[derived from a search for surface states (r2SCAN+rVV10)] proustite Ag₃AsS₃: fraction of the bulk semilocal band gap retained at the surface = 0.0 %
[optB86b-vdW] defect chalcopyrite HgGa₂Se₄: E_f = -0.47 eV per atom
[VASP (mBJ)] 1.05 µm of Al2AsP, doped to 1e15 cm⁻³ (remark: an upper limit): log10 tunnel current at BV = -20 A/cm²
[HSE06 hybrid DFT] Tl₂SiP₂ [Ibam]: calculated E_g = 0.00 eV